Simulation summary

Calculations on ReCoOsIr5 in P4/nmm with r²SCAN yield a cohesive energy of 7.04 eV/atom and a states at Fermi level of 0.85 per eV per atom. Calculations on KMoF4 in Immm with GGA-PBE yield a cohesive energy of 4.50 eV/atom.